Formula & System & Method & Remark & Thermochemical onset at 0 K [eV] \\
\hline
gas-phase ion-pair formation e⁻ + InH2(SMe) → InH(SMe)⁺ + H⁻ + e⁻ & - & B2GP-PLYP-D3(BJ)//ωB97X-D3(BJ) & not checked against measurements & 9.04 \\
gas-phase dissociative electron attachment e⁻ + MoOCl(NEtMe) → MoOCl + NEtMe⁻ & - & B2GP-PLYP-D3(BJ)//ωB97X-D3(BJ) & not checked against measurements; a ground state's spin is unsure & 2.94 \\
gas-phase dissociative ionization e⁻ + ZnEt2(PMe3) → ZnEt2 + PMe3⁺ + 2 e⁻ & - & r2SCAN-D4//ωB97X-D3(BJ) & not checked against measurements & 7.90 \\
the gas-phase dissociative ionization e⁻ + WS3 → WS2 + S⁺ + 2 e⁻ & - & CCSD(T)//ωB97X-D3(BJ) & not checked against measurements; some of this molecule's thresholds have a large triples correction; a ground state's spin is unsure & 15.07 \\
the gas-phase dissociative electron attachment e⁻ + NbO(OH) → NbO⁻ + OH & - & PBE0-D3(BJ)//ωB97X-D3(BJ) & not checked against measurements & 3.57 \\
gas-phase ion-pair formation e⁻ + Mo(dmae) → Mo⁻ + dmae⁺ (rearranged) + e⁻ & dmae: 2-dimethylaminoethoxo & PBE0-D3(BJ)//ωB97X-D3(BJ) & not checked against measurements & 7.78 \\
reaction Ta(SiCl3)Cl4(g) + e⁻ → TaCl4(g) + SiCl3⁻(g) & - & ωB97M-V//ωB97X-D3(BJ) & not checked against measurements & -1.10 \\
gas-phase ion-pair formation e⁻ + AlF3(OMe2) → AlF2(OMe2)⁺ + F⁻ + e⁻ & - & CCSD(T)//ωB97X-D3(BJ) & not checked against measurements & 9.83 \\
the gas-phase dissociative ionization e⁻ + CCl2Br2 → CClBr2⁺ + Cl + 2 e⁻ & - & r2SCAN-D4//ωB97X-D3(BJ) & - & 10.58 \\
gas-phase ion-pair formation e⁻ + ZnH(OtBu) → Zn(OtBu)⁺ + H⁻ + e⁻ & - & r2SCAN-D4//ωB97X-D3(BJ) & not checked against measurements & 10.71 \\
gas-phase dissociative electron attachment e⁻ + PH(OMe) → P(OMe)⁻ + H & - & ωB97M-V//ωB97X-D3(BJ) & not checked against measurements & 2.46 \\
gas-phase ion-pair formation e⁻ + InBr3(SMe2) → InBr3⁻ + Me2S⁺ + e⁻ & - & PBE0-D3(BJ)//ωB97X-D3(BJ) & not checked against measurements & 7.12 \\
the gas-phase ion-pair formation e⁻ + TMDSO → CH3SiHOSiH(CH3)2⁺ (rearranged) + CH3⁻ + e⁻ & parent molecule: 1,1,3,3-tetramethyldisiloxane & B2GP-PLYP-D3(BJ)//ωB97X-D3(BJ) & not checked against measurements & 10.11 \\
reaction SiF3(NH2)(g) + e⁻ → SiF2(NH2)⁺(g) + F(g) + 2e⁻ & - & ωB97M-V//ωB97X-D3(BJ) & not checked against measurements & 14.48 \\
the gas-phase ion-pair formation e⁻ + Hf(OMe) → Hf⁺ + OCH3⁻ + e⁻ & - & ωB97M-V//ωB97X-D3(BJ) & not checked against measurements; spin-contaminated; an atom's spin-orbit lowering may be too small & 10.14 \\
gas-phase dissociative electron attachment e⁻ + GaCpMe2 → GaMe2⁻ + Cp & - & ωB97M-V//ωB97X-D3(BJ) & not checked against measurements & 1.94 \\
gas-phase ion-pair formation e⁻ + Al(SiMe3)Cl2 → Al(SiMe3)Cl⁺ (rearranged) + Cl⁻ + e⁻ & - & CCSD(T)//ωB97X-D3(BJ) & not checked against measurements & 7.51 \\
reaction ReO3Br(g) + e⁻ → ReO3⁺(g) + Br(g) + 2e⁻ & - & r2SCAN-D4//ωB97X-D3(BJ) & not checked against measurements & 14.28 \\
dissociative electron attachment to gas-phase V(O)H2 yielding V(O)H⁻ + H & - & ωB97M-V//ωB97X-D3(BJ) & not checked against measurements & 1.15 \\
F⁻ + WOF⁺ ion-pair channel of gas-phase WOF2 under electron impact & - & r2SCAN-D4//ωB97X-D3(BJ) & not checked against measurements & 11.56 \\
gas-phase dissociative ionization e⁻ + B(OEt) → B + OEt⁺ (rearranged) + 2 e⁻ & - & r2SCAN-D4//ωB97X-D3(BJ) & not checked against measurements & 12.47 \\
dissociative electron attachment to gas-phase CHBr2 yielding Br⁻ and CHBr & - & r2SCAN-D4//ωB97X-D3(BJ) & not checked against measurements; a ground state's spin is unsure & -0.17 \\
the gas-phase dissociative electron attachment e⁻ + SeMe(iPr) → Se(iPr)⁻ + CH3 & - & CCSD(T)//ωB97X-D3(BJ) & not checked against measurements & 0.75 \\
gas-phase dissociative electron attachment e⁻ + Ti(NCO)(OMe)3 → Ti(OMe)3 + NCO⁻ & - & r2SCAN-D4//ωB97X-D3(BJ) & not checked against measurements & 1.17 \\
gas-phase dissociative electron attachment e⁻ + SnMe3(tBu) → SnMe3 + tBu⁻ & - & ωB97M-V//ωB97X-D3(BJ) & not checked against measurements & 2.73 \\
dissociative electron attachment to gas-phase NiHBr yielding NiBr⁻ + H & - & PBE0-D3(BJ)//ωB97X-D3(BJ) & not checked against measurements; a ground state's spin is unsure & 0.87 \\
gas-phase dissociative ionization e⁻ + Hnacnac → nacnac + H⁺ + 2 e⁻ & parent molecule: N,N'-dimethyl-2,4-pentanediimine (enamine), nacnac: the neutral radical of the N,N'-dimethyl-2,4-pentanediiminato ligand & PBE0-D3(BJ)//ωB97X-D3(BJ) & - & 17.45 \\
gas-phase dissociative electron attachment e⁻ + Ga(allyl)Me2 → GaMe2 + allyl⁻ & - & B2GP-PLYP-D3(BJ)//ωB97X-D3(BJ) & not checked against measurements & 2.12 \\
gas-phase dissociative ionization e⁻ + VO(OiPr) → V(OiPr)⁺ + O + 2 e⁻ & - & ωB97M-V//ωB97X-D3(BJ) & not checked against measurements & 12.64 \\
dissociative electron attachment to gas-phase NbOBr2 yielding Br⁻ and NbOBr & - & B2GP-PLYP-D3(BJ)//ωB97X-D3(BJ) & not checked against measurements & 1.05 \\
gas-phase dissociative electron attachment e⁻ + MoO(Me-amd)2 → Mo(Me-amd)2 + O⁻ & Me-amd: N,N'-dimethylacetamidinato & B2GP-PLYP-D3(BJ)//ωB97X-D3(BJ) & not checked against measurements & 5.89 \\
the gas-phase dissociative electron attachment e⁻ + CClBr → CCl⁻ + Br & - & B2GP-PLYP-D3(BJ)//ωB97X-D3(BJ) & not checked against measurements & 1.36 \\